rev-vdW-DF2//r2SCAN+rVV10 run on a-SiO2 with an OH site density of 4.1 sites/nm², reaction O-[C4H12NSi]* + Hf(OiPr)4 → O-Hf(OiPr)3* + [C4H12NSi]OiPr (Hf(OiPr)4 = tetraisopropoxohafnium) at a full inhibitor layer of bis(dimethylamino)dimethylsilane (bound by SiMe2(NMe2)2 + H* → SiC4H12N* + C2H7N; 2.1 per nm²), A = 1.45 nm² per cell (remark: not checked against measurements; an unconfirmed saddle; one patch of a glass that a learned potential made; the slab has a lower form) finished: saddle-point energy relative to the isolated reactants = 0.98 eV, transition-state energy relative to the adsorbed state = 1.89 eV
rev-vdW-DF2//r2SCAN+rVV10 run on a-Si3N4 slab terminated by NH2 (4.3 nm⁻²) and NH (4.3 nm⁻²), reaction [C4H11O3Si]* + Mo(CO)6 → [C4H11O3Si]Mo(CO)5* + CO at a full inhibitor layer of butyltrihydroxysilane (bound by Si(nBu)(OH)3 + NH2* → SiC4H11O3* + NH3; 3.4 per nm²), A = 1.16 nm² per cell (remark: not checked against measurements; from a constrained structure, not a true saddle; its edge-sharing tetrahedra may be unusually reactive; one patch of a glass that a learned potential made; the slab has a lower form) finished: saddle-point energy relative to the isolated reactants = 1.43 eV, transition-state energy relative to the adsorbed state = 1.86 eV
optB88-vdW//r2SCAN+rVV10 run on clean (0001) surface of ruthenium, reaction AlH3(NMe3) → AlH2(NMe3)* + H* (AlH3(NMe3) = trihydrido(trimethylamine)aluminium) at a full inhibitor layer of aniline (bound by aniline → C6H6N* + ½ H2; 1.9 per nm²), less one molecule per cell,, A = 1.57 nm² per cell (remark: not checked against measurements) finished: saddle-point energy relative to the isolated reactants = -3.44 eV, transition-state energy relative to the adsorbed state = 0.12 eV, shift of the transition-state energy by the inhibitor, inhibited less uninhibited surface, each at its best site = 0.33 eV, E(adsorbed products) − E(separated reactants) = -3.49 eV
HSE06-D3(BJ)//r2SCAN+rVV10 run on a-Al2O3 with an OH site density of 7.2 sites/nm², reaction MoCl5 → MoCl4* + Cl* at a full inhibitor layer of isopropanol (bound by iPrOH + OH* → C3H7O* + H2O; 3.6 per nm²), less one molecule per cell,, A = 1.11 nm² per cell (remark: not checked against measurements; from a constrained structure, not a true saddle; one patch of a glass that a learned potential made; other bonds change too; the slab has a lower form) finished: saddle-point energy relative to the isolated reactants = -1.51 eV, shift of the transition-state energy by the inhibitor, inhibited less uninhibited surface, each at its best site = 0.46 eV